Calculated properties

amorphous Ga-Zn oxide (Ga:Zn = 5:1), Ga atom (neighbours O at 1.92, 1.93, 2.01 and 2.09 Å; H at 1.55 Å; nearest metal Ga at 2.87 Å; 1.55 Å from the defect) at interstitial H (charge -1; as H on metal; nearest metals Ga at 1.6 Å, Ga at 2.3 Å, Ga at 2.6 Å, Ga at 3.0 Å and Ga at 3.2 Å) by LAK on r2SCAN geometries (remark: such values missed their lab check; a learned potential made the glass; usually not the lowest form at this charge) -> ⁷¹Ga QCC (C_Q) -29.7 MHz, asymmetry ηQ of the quadrupole coupling tensor 0.54